First-principles data

crystal & symmetry & system & method & remark & result \\
\hline
IrPdRh6 & P4/mmm & 193Ir Mössbauer spectrum & DFT-r2SCAN & - & quadrupolar splitting for Ir -0.35 mm/s; EFG Vzz (Ir) -2.28 ×10²¹ V/m²; η of the EFG at Ir 0.00 \\
cubic boron arsenide & - & C_As-Be_B pair & DFT-r2SCAN & - & pair binding energy (isolated defects minus complex) for (Be_B-C_As)[2-] formed from Be_B[-] + C_As[-] -0.10 eV \\
P-421m BaTe3(100) on R-3m Bi2Te3(0001) & - & - & r2SCAN+rVV10 with HSE06 band edges & - & barrier height for holes going from BaTe3 to Bi2Te3 -0.25 eV; barrier height for electrons going from Bi2Te3 to BaTe3 1.04 eV \\
F6HfMg & R-3 & electrons in the conduction band & HSE06+SOC & - & Seebeck coefficient S at T = 900 K and doping concentration 1e+20 cm⁻³ -413 uV/K; Seebeck coefficient S at T = 900 K and doping concentration 1e+21 cm⁻³ -239 uV/K \\
Ga4IrLaRh2 & R-3m & - & DFT-r2SCAN & - & EFG Vzz (Ir) -3.71 ×10²¹ V/m²; η of the EFG at Ir 0.00; magnitude of e²qQ/h at the Ir site 73.3 MHz; highest zero-field quadrupole resonance frequency of the Ir nuclei 36.6 MHz \\
IrPd7Pt4 & P-3m1 & 193Ir Mössbauer spectrum & DFT-r2SCAN & - & quadrupolar splitting for Ir 0.85 mm/s; EFG Vzz (Ir) 5.50 ×10²¹ V/m²; η of the EFG at Ir 0.00 \\
SrMoO3 & C2/m & - & r2SCAN+U shifted to the HSE06 gap & - & calculated onset energy in excess of the band gap Eg 0.26 eV; linear absorption coefficient (direct transitions, 589 nm) 21 per μm \\
Ba5In4S7Te4 & Imm2 & - & HSE06+SOC & - & 900 K intrinsic carrier concentration 1.6e+14 cm^-3 \\
Ba8IrAu2 & C2/m & - & DFT-r2SCAN & - & EFG Vzz (Ir) -2.41 ×10²¹ V/m²; η of the EFG at Ir 0.57; magnitude of e²qQ/h at the Ir site 47.5 MHz; highest zero-field quadrupole resonance frequency of the Ir nuclei 25.0 MHz; EFG Vzz (Au) 2.96 ×10²¹ V/m²; η of the EFG at Au 0.27 \\
MgCd4Se5 & I-4 & interstitial Cd, in the growth that favours it most & r2SCAN+rVV10 with HSE06 band edges & further charges may be stable & defect formation energy with EF halfway between the VBM and CBM 0.44 eV \\
Pb(OH)I & Pnma & electrons & r2SCAN+SOC & - & Seebeck coefficient S at room temperature and doping concentration 1e+19 cm⁻³ -386 uV/K \\
amorphous Se0.68Sb0.22Ge0.1 & - & - & DFT-HSE06 & a learned potential made the glass & calculated bandgap energy with band tails omitted 2.151 eV \\
Sr2Mg3Au6 & R-3c & 197Au Mössbauer spectrum & DFT-r2SCAN & - & quadrupolar splitting for Au 1.40 mm/s; EFG Vzz (Au) 12.8 ×10²¹ V/m²; η of the EFG at Au 0.46 \\
19H-SiC & P3m1 & electrons & HSE06+SOC & - & Seebeck coefficient S at T = 600 K and doping concentration 1e+18 cm⁻³ -556 uV/K; Seebeck coefficient S at T = 600 K and doping concentration 1e+19 cm⁻³ -359 uV/K; Seebeck coefficient S at T = 600 K and doping concentration 1e+20 cm⁻³ -176 uV/K; Seebeck coefficient S at T = 600 K and doping concentration 1e+21 cm⁻³ -52 uV/K \\
Co2Ga4MnNi & R-3m & - & r2SCAN+SOC & - & orbital contribution to the Mn magnetic moment with spins oriented along the c axis 0.019 μ_B; manganese orbital moment m_orb for S ∥ a 0.021 μ_B \\
As2Ni4Zr & P42/mnm & - & DFT-r2SCAN & - & Curie temperature 16 K; mean-field critical temperature 20 K; θCW 20 K; spin-wave stiffness constant D 284 meV Å²; exchange stiffness constant 0.60 pJ/m \\
RuO2(100)/Co2FeAl(110) & - & - & r2SCAN+rVV10 & - & W_sep 3.35 J m-2 \\
Au2CuF8 & P21/c & - & r2SCAN+U & - & EFG Vzz (Au) -28.2 ×10²¹ V/m²; η of the EFG at Au 0.12 \\
MoRu7 & P-6m2 & neutral v_Mo defect, Mo-rich & DFT-r2SCAN & ends as Ru on Mo's site beside a vacancy of Ru & formation energy E_f 3.1 eV \\
Na4Mn3ZrSe8 & R-3m & - & r2SCAN+SOC & - & orbital contribution to the Mn magnetic moment with spins oriented along the c axis 0.019 μ_B; orbital contribution to the Zr magnetic moment with spins oriented along the c axis 0.005 μ_B; manganese orbital moment m_orb for S ∥ a 0.018 μ_B \\
Cr3Ir4W & I4/mmm & - & r2SCAN+SOC & - & orbital contribution to the Ir magnetic moment with spins oriented along the c axis 0.012 μ_B; iridium orbital moment m_orb for S ∥ a 0.016 μ_B \\
pseudowollastonite-type SrGeO3 & C2/c & holes & r2SCAN+SOC & - & maximum PF/τ at 600 K 12 ×10¹⁰ W/(m K² s); maximum PF/τ at 900 K 12 ×10¹⁰ W/(m K² s) \\
amorphous Si45La28Al27 oxide & - & - & r2SCAN+U with HSE06's shift & a learned potential made the glass & calculated Tauc gap 6.312 eV; refractive index at a wavelength of 633 nm 1.718 \\
IrMoTe4 & P1 & - & r2SCAN+rVV10 & - & mean Bader atomic volume of iridium 18.9 Å³; mean Bader atomic volume of molybdenum 15.4 Å³; mean Bader atomic volume of tellurium 30.9 Å³ \\